r2SCAN+rVV10//rev-vdW-DF2 gives the reaction Al(CH3CH(CH2)CH3)2(Me-amd)* → Al(CH3CH(CH2)CH3)(Me-amd)* + CH3CH(CH2)CH3* on Al/Sc-terminated Al3Sc(111) (Me-amd: N,N'-dimethylacetamidinate) (remark: this method puts whole depositions too far uphill) a reaction energy (each species adsorbed separately) of -0.40 eV.

rev-vdW-DF2//r2SCAN+rVV10 gives WCl5 adsorbed on silicon (100)-(2×1) with one OH and one H on every dimer, the OH groups lined up on the same side of the row (molecular adsorption, coverage 0.85 nm⁻²) (remark: not checked against measurements) an adsorption energy (negative if bound) of -1.37 eV.

r2SCAN+rVV10 predicts that Zr(NMe2)4 adsorbed on bare amorphous InGaZnO4 (molecular adsorption, coverage 0.86 nm⁻²) (remark: partly dissociated, with a bond stretched by over 18%; one small patch, and a learned potential made the glass) has a net Bader charge on the adsorbate of 0.29 e and a vacuum level shift on adsorption of -1.56 eV.

rev-vdW-DF2//r2SCAN+rVV10 predicts that the reaction O-H* + Si(nPr)(OMe)3 → O-Si(OMe)3* + C3H8 (first ligand exchange) on α-cristobalite SiO2(101) with 4.9 single silanols per nm² (1.63 nm² cell) (remark: not checked against measurements) has an adsorption energy before reaction (negative if bound) of -1.05 eV, a reaction energy (from the separated reactants to the separated products) of -1.81 eV, a reaction energy (from the separated reactants to the separated products, at the best site found) of -1.96 eV, a reaction energy (from the separated reactants to the adsorbed products, before desorption) of -1.88 eV and a desorption energy of the gaseous product of 0.07 eV.

PBE0-D3(BJ) gives the gas-phase reaction Ga(CH2Ph)Cl2 → GaCl2 + CH2Ph (remark: not checked against measurements) a bond dissociation enthalpy at 298 K of 247.6 kJ/mol and a reaction entropy at 298 K and 1 bar of 175 J/(mol K).

HSE06-D3(BJ)//r2SCAN+rVV10 predicts that MoCl5 adsorbed on a full inhibitor layer of 2,2,6,6-tetramethyl-3,5-heptanedione (enol) (bound by Hthd + NH2* → C11H19O2* + NH3; 1.7 per nm²), less one molecule per cell, on amorphous Si3N4 with 4.3 NH2 and 4.3 NH per nm² (1.16 nm² cell) (remark: not checked against measurements; its electronic state is in doubt; one patch of a glass that a learned potential made; the adsorbed precursor is ionized, so this holds only at about one per cell; the reference layer relaxed to a lower form; the slab has a lower form) has a molecular adsorption energy (negative if bound) of -1.08 eV.

r2SCAN+rVV10 predicts that Y-doped, O-deficient tetragonal Hf0.5Zr0.5O2 (P42/nmc) with Y on 6.25% of cation sites and compensating vacancies on 1.56% of O sites (no applied stress, one SQS realization with cell contents Hf15Zr15Y2O63) (remark: this method missed its lab check) has a mean static permittivity (at fixed strain) of 46.2, a lowest principal static permittivity (at fixed strain) of 20.6, a middle principal static permittivity (at fixed strain) of 53.6 and a highest principal static permittivity (at fixed strain) of 64.4.

r2SCAN on r2SCAN+rVV10 geometries predicts that a Zr atom (bonded to 4 O) of gaseous tetrakis(tert-butoxo)zirconium (Zr(OtBu)4) (molecule in isolation) has a Bader charge of Zr (ground state) of 2.60 e and a Bader charge of Zr (with the core hole, counting its charge) of 2.64 e.

detailed balance with unit sticking on optB88-vdW//rev-vdW-DF2 predicts that HF adspecies on the Si termination of NiSi2(111) (remark: the same calculation in rev-vdW-DF2 missed its lab check on binding energies) has a log10 of the desorption rate constant in s⁻¹ (200 °C) of 11.8, a log10 of the desorption rate constant in s⁻¹ (300 °C) of 12.0 and a log10 of the desorption rate constant in s⁻¹ (400 °C) of 12.2.

PBEsol on HSE06 geometries gives Cr on Si's site in 4H-SiC (space group P63mc) (4H polytype, charge -2, spin 2, on the quasi-cubic site of Si, about C3v symmetry, nucleus: C with 3 Si at 1.83 Å and 1 Cr at 2.05 Å, 2.05 Å from the atom with the most spin) an isotropic ¹³C hyperfine coupling a of -10.7 MHz, an axial ¹³C hyperfine coupling b (A∥ = a + 2b) of -0.39 MHz and a net spin on the atom (in its Voronoi cell) of 0.009 electrons.

transition-state theory on rev-vdW-DF2//r2SCAN+rVV10 (no better than guessing on published processes) gives the initial uptake of (cyclopentadienyl)trimethoxohafnium after the inhibitor aniline (100 Pa; a layer with a one-molecule gap in each cell wherever it stays) on uncovered W(110) vs. NH2/NH-terminated amorphous Si3N4 (4.3 and 4.3 per nm² respectively) (P_prec = 10 Pa) (remark: this method missed its lab check on sticking probabilities; first steps on ideal surfaces, not a film's selectivity; one patch of a glass that a learned potential made; the slab has a lower form; this approach missed its lab check on selectivity; uptake on W(110) may be too high) a log10 of the uptake rate on W(110) over that on Si3N4 (150 °C) of 5.4, a log10 of the uptake rate on W(110) over that on Si3N4 (250 °C) of 6.0 and a log10 of the uptake rate on W(110) over that on Si3N4 (350 °C) of 6.5.

rev-vdW-DF2 predicts that Ir(100) with one Ir atom 3.8 Å below the surface replaced by Ag (remark: this method missed its lab check on pure metals; the real surface reconstructs, unlike this one) has a substitution energy (Ag taken from solid Ag, Ir returned to solid Ir) of 1.38 eV.